Relaxed structures from a DFT study of the aqueous oxidation of the Ge-H bond of GeH(SiH3)2-H (a cluster model of SiGe) by H2SO5; 3 further explicit waters, its parts already together, one-step oxidation

They can include metastable forms and fragments. Learned potentials proposed many of the starting structures.

The reactants' complex (1 Ge, 16 H, 8 O, 1 S and 2 Si atoms, singlet), relaxed in B3LYP-D4 in a continuum of water:
28
pbc="F F F"
Si -3.5 1.158 0.039
Ge -2.542 -0.992 -0.4
Si -1.663 -1.136 -2.623
H -1.447 -1.31 0.635
O 2.646 1.618 1.078
O 2.124 2.29 -0.079
S 0.587 1.747 -0.436
O 0.21 2.72 -1.43
O -0.148 1.779 0.816
O 0.764 0.391 -0.958
O 1.468 -1.552 0.653
O 0.388 -0.38 2.635
O 3.941 -0.735 0.502
H -3.412 1.507 1.481
H -2.824 2.215 -0.754
H -4.936 1.145 -0.348
H -3.643 -2.063 -0.226
H -2.678 -1.764 -3.513
H -0.435 -1.97 -2.668
H -1.356 0.21 -3.165
H 3.164 0.857 0.707
H -0.438 -0.81 2.91
H 2.464 -1.372 0.672
H 1.064 -1.187 1.537
H 4.602 -0.957 1.179
H 0.108 0.424 2.145
H 4.364 -0.928 -0.351
H 1.127 -0.904 -0.04

The products' complex (1 Ge, 16 H, 8 O, 1 S and 2 Si atoms, singlet), relaxed in B3LYP-D4 in a continuum of water:
28
pbc="F F F"
Si -0.346 1.739 2.605
Ge 1.422 0.256 1.941
Si 1.026 -2.107 2.072
H 1.511 -0.173 -0.531
O 1.701 0.618 0.074
O 1.324 -1.53 -1.281
S 0.381 -1.823 -2.377
O 0.872 -2.849 -3.274
O -0.898 -2.47 -1.71
O -0.055 -0.597 -3.051
O -1.608 1.312 -1.831
O 0.443 2.653 -0.727
O -2.259 -0.832 -0.249
H -1.526 1.504 1.74
H -0.677 1.409 4.014
H 0.099 3.15 2.508
H 2.796 0.664 2.505
H 0.958 -2.421 3.522
H -0.264 -2.442 1.427
H 2.142 -2.854 1.448
H 1.214 1.459 -0.297
H -0.359 2.279 -1.178
H -2.262 1.725 -2.416
H -1.101 0.675 -2.389
H -1.4 -1.817 -1.1
H 0.921 3.152 -1.408
H -1.908 -0.725 0.648
H -2.147 0.045 -0.687
